An O atom (bonded to 1 In, 1 Ga and 1 Zn at 1.82 to 2.14 Å) (the lower in coupling of 2 such) in amorphous In-Ga-Zn oxide (In:Ga:Zn = 3:2:1) (defect-free, quenched sample 6) was studied in HSE06 on r2SCAN geometries (remark: such values missed their lab check; a learned potential made the glass), where its NQCC C_Q for ¹⁷O equals 4.68 MHz.

Within LAK on r2SCAN geometries, an O atom (bonded to 2 In, 1 Ga and 1 Zn; 3.05 Å from the defect) at an O vacancy with one H 2.1 Å away (charge -1; as H on metal; the missing O was bonded to 2 Ga and 1 Zn; the metals nearest to the vacant site are Ga at 1.4 Å, Ga at 1.4 Å, Zn at 1.9 Å, Ga at 3.8 Å and In at 3.8 Å) in amorphous InGaZnO4 of low density (5.24 g/cm³) (remark: such values missed their lab check; a learned potential made the glass; metals trap two of the electrons, and in HSE06 such forms are almost never as stable as charge +1) is found to have a NQCC C_Q for ¹⁷O of -2.31 MHz.

Within HSE06 on r2SCAN geometries, an O atom (bonded to 3 In and 1 Zn; 3.22 Å from the defect) at an O vacancy holding one H (charge -1; as H on metal; the missing O was bonded to 2 In and 2 Zn; nearest metals Zn at 1.8 Å, In at 1.9 Å, In at 1.9 Å, Zn at 2.5 Å and Zn at 3.1 Å) in amorphous oxide with a metal composition of In:Ga:Zn = 5:1:6 (remark: such values missed their lab check; a learned potential made the glass; the structure isn't a minimum in HSE06; metals trap two of the electrons, and in HSE06 such forms are almost never as stable as charge +1) is found to have a NQCC C_Q for ¹⁷O of 2.52 MHz.

Within HSE06 on r2SCAN geometries, an O atom (bonded to 3 Ga at 1.86 to 1.91 Å) in gallium zinc oxide (amorphous, 2 Ga per 1 Zn) (defect-free, quenched sample 3) (remark: such values missed their lab check; a learned potential made the glass) is found to have a NQCC C_Q for ¹⁷O of 5.37 MHz.

An O atom (bonded to 1 In and 2 Ga; 3.10 Å from the defect) at interstitial H (charge -1; as a hydroxyl; nearest metals Ga at 2.5 Å, In at 2.7 Å, Ga at 2.7 Å, Ga at 2.9 Å and Ga at 2.9 Å) in indium gallium oxide (amorphous, 1 In per 5 Ga) was studied in r2SCAN meta-GGA (remark: such values missed their lab check; a learned potential made the glass; metals trap two of the electrons, and in HSE06 such forms are almost never as stable as charge +1), where its NQCC C_Q for ¹⁷O equals 4.95 MHz and its asymmetry parameter of the nuclear quadrupole interaction equals 0.42.

An O atom (bonded to 4 In; 3.26 Å from the defect) at interstitial H (charge -1; as H on metal; nearest metals In at 1.8 Å, In at 1.9 Å, Zn at 2.6 Å, In at 3.2 Å and Zn at 3.5 Å) in indium zinc oxide (amorphous, 2 In per 1 Zn) was studied in HSE06 on r2SCAN geometries (remark: such values missed their lab check; a learned potential made the glass; usually not the lowest form at this charge), where its NQCC C_Q for ¹⁷O equals 1.63 MHz.

Within LAK on r2SCAN geometries, an O atom (bonded to 1 In, 1 Ga and 1 Zn; 2.93 Å from the defect) at an O vacancy holding one H (charge +1; as H on metal; the missing O was bonded to 2 Ga and 1 Zn; nearest metals Ga at 1.8 Å, Ga at 1.8 Å, Zn at 2.6 Å, Zn at 3.2 Å and Ga at 3.4 Å) in amorphous oxide with a metal composition of In:Ga:Zn = 1:3:6 (remark: such values missed their lab check; a learned potential made the glass) is found to have a NQCC C_Q for ¹⁷O of 4.42 MHz.

Within LAK on r2SCAN geometries, an O atom (bonded to 2 In and 2 Ga; 3.39 Å from the defect) at an O vacancy with one H 3.3 Å away (charge -1; as H on metal; the missing O was bonded to 1 In and 2 Ga; the metals nearest to the vacant site are In at 1.5 Å, Ga at 1.7 Å, Ga at 2.7 Å, Ga at 3.5 Å and In at 3.7 Å) in indium gallium oxide (amorphous, 1 In per 1 Ga) (remark: such values missed their lab check; a learned potential made the glass; metals trap two of the electrons, and in HSE06 such forms are almost never as stable as charge +1) is found to have a NQCC C_Q for ¹⁷O of 3.27 MHz.

Within LAK on r2SCAN geometries, an O atom (bonded to 2 In and 1 Zn; 3.10 Å from the defect) at an O vacancy (charge +2; the missing O was bonded to 1 In, 1 Ga and 1 Zn; nearest metals Zn at 2.7 Å, Zn at 2.7 Å, Ga at 2.8 Å, In at 3.1 Å and Ga at 3.6 Å) in amorphous In-Ga-Zn oxide (In:Ga:Zn = 2:1:2) (remark: such values missed their lab check; a learned potential made the glass; includes a lasting rearrangement of the glass) is found to have a NQCC C_Q for ¹⁷O of 4.20 MHz.

Within r2SCAN meta-GGA, an O atom (bonded to 2 In and 1 Ga; 2.56 Å from the defect) at interstitial H (charge +1; as a hydroxyl; nearest metals Ga at 2.4 Å, In at 2.6 Å, In at 2.7 Å, In at 3.0 Å and Ga at 3.1 Å) in indium gallium oxide (amorphous, 1 In per 2 Ga) (remark: such values missed their lab check; a learned potential made the glass) is found to have a NQCC C_Q for ¹⁷O of 5.63 MHz and an asymmetry parameter of the nuclear quadrupole interaction of 0.10.

Within r2SCAN meta-GGA, an O atom (bonded to 2 In, 1 Ga and 1 Zn; 2.60 Å from the defect) at an O vacancy holding one H (charge -1; as H on metal; the missing O was bonded to 1 In, 1 Ga and 1 Zn; nearest metals Ga at 1.5 Å, In at 1.8 Å, Zn at 2.1 Å, In at 3.6 Å and In at 3.6 Å) in amorphous oxide with a metal composition of In:Ga:Zn = 2:1:1 (remark: such values missed their lab check; a learned potential made the glass; it may ionize in a larger cell; metals trap two of the electrons, and in HSE06 such forms are almost never as stable as charge +1) is found to have a NQCC C_Q for ¹⁷O of 3.32 MHz and an asymmetry parameter of the nuclear quadrupole interaction of 0.77.

Within r2SCAN meta-GGA, an O atom (bonded to 3 Ga at 1.85 to 2.03 Å) in a-Ga₂O₃ (defect-free, quenched sample 7) (remark: such values missed their lab check; a learned potential made the glass) is found to have a NQCC C_Q for ¹⁷O of 5.98 MHz and an asymmetry parameter of the nuclear quadrupole interaction of 0.07.

An O atom (bonded to 1 In, 1 Ga and 2 Zn; 2.95 Å from the defect) at an O vacancy holding two H (charge 0; as two H on metals; the missing O was bonded to 1 In, 1 Ga and 2 Zn; nearest metals Ga at 1.8 Å, Zn at 2.1 Å, In at 2.4 Å, Zn at 2.6 Å and Ga at 3.3 Å) in amorphous oxide with a metal composition of In:Ga:Zn = 1:1:4 was studied in LAK on r2SCAN geometries (remark: such values missed their lab check; a learned potential made the glass), where its NQCC C_Q for ¹⁷O equals -2.51 MHz.

An O atom (bonded to 3 In and 1 Zn; 2.89 Å from the defect) at an O vacancy with one H 2.5 Å away (charge -1; as H on metal; the missing O was bonded to 1 In and 3 Zn; the metals nearest to the vacant site are Zn at 1.5 Å, Zn at 1.7 Å, In at 2.1 Å, Zn at 2.1 Å and Zn at 3.1 Å) in indium zinc oxide (amorphous, 1 In per 3 Zn) was studied in r2SCAN meta-GGA (remark: such values missed their lab check; a learned potential made the glass; it may ionize in a larger cell; metals trap two of the electrons, and in HSE06 such forms are almost never as stable as charge +1), where its NQCC C_Q for ¹⁷O equals -2.72 MHz and its asymmetry parameter of the nuclear quadrupole interaction equals 0.50.

Within LAK on r2SCAN geometries, an O atom (bonded to 4 In; 3.65 Å from the defect) at an O vacancy (charge +2; the missing O was bonded to 4 In; nearest metals In at 2.1 Å, In at 2.2 Å, In at 2.4 Å, In at 2.6 Å and In at 3.5 Å) in indium gallium oxide (amorphous, 3 In per 1 Ga) (remark: such values missed their lab check; a learned potential made the glass; the structure isn't a minimum in HSE06; the sign means little, as η is near 1) is found to have a NQCC C_Q for ¹⁷O of -1.74 MHz.

An O atom (bonded to 4 Zn at 1.92 to 2.16 Å) in amorphous Ga-Zn oxide (Ga:Zn = 1:2) (defect-free, quenched sample 3) was studied in r2SCAN meta-GGA (remark: such values missed their lab check; a learned potential made the glass), where its NQCC C_Q for ¹⁷O equals -1.30 MHz and its asymmetry parameter of the nuclear quadrupole interaction equals 0.39.

Within LAK on r2SCAN geometries, an O atom (bonded to 3 In and 1 Zn; 2.93 Å from the defect) at interstitial H (charge +1; as a hydroxyl; nearest metals Zn at 2.3 Å, Zn at 2.4 Å, In at 2.5 Å, Zn at 2.5 Å and Zn at 2.6 Å) in indium zinc oxide (amorphous, 1 In per 2 Zn) (remark: such values missed their lab check; a learned potential made the glass; the sign means little, as η is near 1) is found to have a NQCC C_Q for ¹⁷O of 2.06 MHz.

Within LAK on r2SCAN geometries, an O atom (bonded to 2 In and 1 Ga; 3.77 Å from the defect) at interstitial H (charge -1; as H on metal; nearest metals In at 1.8 Å, Ga at 2.5 Å, Ga at 2.8 Å, Ga at 2.9 Å and Ga at 3.0 Å) in amorphous In-Ga oxide (In:Ga = 2:1) (remark: such values missed their lab check; a learned potential made the glass; usually not the lowest form at this charge; includes a lasting rearrangement of the glass) is found to have a NQCC C_Q for ¹⁷O of 3.56 MHz.

An O atom (bonded to 3 In and 1 Zn; 2.68 Å from the defect) at interstitial H (charge -1; as H on metal; nearest metals In at 1.9 Å, In at 2.2 Å, Ga at 2.9 Å, Zn at 2.9 Å and In at 3.1 Å) in amorphous oxide with a metal composition of In:Ga:Zn = 10:1:1 was studied in LAK on r2SCAN geometries (remark: such values missed their lab check; a learned potential made the glass; usually not the lowest form at this charge), where its NQCC C_Q for ¹⁷O equals 3.43 MHz.

Within LAK on r2SCAN geometries, an O atom (bonded to 4 In; 2.58 Å from the defect) at an O vacancy holding one H (charge +1; as H on metal; the missing O was bonded to 2 In, 1 Ga and 1 Zn; nearest metals Ga at 1.7 Å, In at 2.2 Å, In at 2.3 Å, Zn at 2.7 Å and Ga at 3.2 Å) in amorphous oxide with a metal composition of In:Ga:Zn = 3:1:1 (remark: such values missed their lab check; a learned potential made the glass; includes a lasting rearrangement of the glass) is found to have a NQCC C_Q for ¹⁷O of -2.84 MHz.

An O atom (bonded to 1 In, 2 Ga and 1 Zn at 1.87 to 2.20 Å) in amorphous oxide with a metal composition of In:Ga:Zn = 2:3:1 (defect-free, quenched sample 8) was studied in r2SCAN meta-GGA (remark: such values missed their lab check; a learned potential made the glass), where its NQCC C_Q for ¹⁷O equals 3.16 MHz and its asymmetry parameter of the nuclear quadrupole interaction equals 0.55.

An O atom (bonded to 3 In and 1 Ga at 1.91 to 2.41 Å) in amorphous oxide with a metal composition of In:Ga:Zn = 1:4:1 (defect-free, quenched sample 4) was studied in HSE06 on r2SCAN geometries (remark: such values missed their lab check; a learned potential made the glass), where its NQCC C_Q for ¹⁷O equals -2.26 MHz.

An O atom (bonded to 4 Zn; 3.78 Å from the defect) at an O vacancy holding one H (charge -1; as H on metal; the missing O was bonded to 1 Ga and 2 Zn; nearest metals Ga at 1.5 Å, Zn at 1.5 Å, Zn at 1.9 Å, Zn at 3.1 Å and Zn at 3.2 Å) in gallium zinc oxide (amorphous, 1 Ga per 5 Zn) was studied in LAK on r2SCAN geometries (remark: such values missed their lab check; a learned potential made the glass; it may ionize in a larger cell; metals trap two of the electrons, and in HSE06 such forms are almost never as stable as charge +1), where its NQCC C_Q for ¹⁷O equals 1.94 MHz.

Within LAK on r2SCAN geometries, an O atom (bonded to 4 In; 3.51 Å from the defect) at an O vacancy with one H 3.4 Å away (charge -1; as H on metal; the missing O was bonded to 3 In and 1 Zn; the metals nearest to the vacant site are In at 1.7 Å, In at 2.0 Å, In at 2.4 Å, In at 2.5 Å and Zn at 3.7 Å) in indium zinc oxide (amorphous, 5 In per 1 Zn) (remark: such values missed their lab check; a learned potential made the glass; the structure isn't a minimum in HSE06; it may ionize in a larger cell; metals trap two of the electrons, and in HSE06 such forms are almost never as stable as charge +1) is found to have a NQCC C_Q for ¹⁷O of 2.56 MHz.

Within r2SCAN meta-GGA, an O atom (bonded to 3 Ga; 2.86 Å from the defect) at an O vacancy with one H 2.2 Å away (charge -1; as H on metal; the missing O was bonded to 3 Ga; the metals nearest to the vacant site are Ga at 1.6 Å, Ga at 1.6 Å, Ga at 2.5 Å, Ga at 3.2 Å and Ga at 3.3 Å) in amorphous In-Ga-Zn oxide (In:Ga:Zn = 1:3:2) (remark: such values missed their lab check; a learned potential made the glass; metals trap two of the electrons, and in HSE06 such forms are almost never as stable as charge +1) is found to have a NQCC C_Q for ¹⁷O of 6.76 MHz and an asymmetry parameter of the nuclear quadrupole interaction of 0.14.

An O atom (bonded to 3 Ga; 2.62 Å from the defect) at an O vacancy (charge +2; the missing O was bonded to 1 In, 1 Ga and 1 Zn; nearest metals Zn at 2.5 Å, In at 2.8 Å, Ga at 2.9 Å, Ga at 3.2 Å and Zn at 3.3 Å) in amorphous oxide with a metal composition of In:Ga:Zn = 1:2:1 was studied in HSE06 on r2SCAN geometries (remark: such values missed their lab check; a learned potential made the glass; the sign means little, as η is near 1), where its NQCC C_Q for ¹⁷O equals 5.96 MHz.

An O atom (bonded to 4 In; 3.20 Å from the defect) at interstitial H (charge -1; as a hydroxyl; nearest metals In at 2.5 Å, In at 2.6 Å, In at 2.6 Å, Ga at 2.7 Å and Zn at 3.0 Å) in amorphous oxide with a metal composition of In:Ga:Zn = 5:1:3 was studied in LAK on r2SCAN geometries (remark: such values missed their lab check; a learned potential made the glass; it may ionize in a larger cell; metals trap two of the electrons, and in HSE06 such forms are almost never as stable as charge +1), where its NQCC C_Q for ¹⁷O equals 1.50 MHz.

Within r2SCAN meta-GGA, an O atom (bonded to 3 In and 1 Zn; 2.69 Å from the defect) at interstitial H (charge -1; as H on metal; nearest metals Zn at 1.7 Å, Zn at 1.7 Å, Zn at 2.5 Å, Zn at 2.7 Å and In at 3.0 Å) in amorphous oxide with a metal composition of In:Ga:Zn = 2:1:3 (remark: such values missed their lab check; a learned potential made the glass; usually not the lowest form at this charge; includes a lasting rearrangement of the glass) is found to have a NQCC C_Q for ¹⁷O of 3.55 MHz and an asymmetry parameter of the nuclear quadrupole interaction of 0.28.

An O atom (bonded to 4 Ga at 1.85 to 2.13 Å) (the higher in coupling of 2 such) in gallium zinc oxide (amorphous, 5 Ga per 1 Zn) (defect-free, quenched sample 8) was studied in HSE06 on r2SCAN geometries (remark: such values missed their lab check; a learned potential made the glass), where its NQCC C_Q for ¹⁷O equals 2.35 MHz.

Within r2SCAN meta-GGA, an O atom (bonded to 1 Ga and 2 Zn at 1.80 to 1.93 Å) in gallium zinc oxide (amorphous, 1 Ga per 1 Zn) (defect-free, quenched sample 5) (remark: such values missed their lab check; a learned potential made the glass) is found to have a NQCC C_Q for ¹⁷O of 5.46 MHz and an asymmetry parameter of the nuclear quadrupole interaction of 0.25.

Within HSE06 on r2SCAN geometries, an O atom (bonded to 3 In; 3.58 Å from the defect) at interstitial H (charge -1; as a hydroxyl; nearest metals In at 2.5 Å, In at 2.6 Å, In at 2.8 Å, In at 2.9 Å and In at 3.3 Å) in a-In₂O₃ (remark: such values missed their lab check; a learned potential made the glass; it may ionize in a larger cell; metals trap two of the electrons, and in HSE06 such forms are almost never as stable as charge +1) is found to have a NQCC C_Q for ¹⁷O of 5.09 MHz.

An O atom (bonded to 2 In and 2 Zn; 3.08 Å from the defect) at an O vacancy holding one H (charge +1; as H on metal; the missing O was bonded to 2 In and 2 Zn; nearest metals Zn at 2.0 Å, In at 2.2 Å, Zn at 2.3 Å, In at 2.4 Å and In at 2.8 Å) in indium zinc oxide (amorphous, 1 In per 5 Zn) was studied in r2SCAN meta-GGA (remark: such values missed their lab check; a learned potential made the glass), where its NQCC C_Q for ¹⁷O equals 3.01 MHz and its asymmetry parameter of the nuclear quadrupole interaction equals 0.59.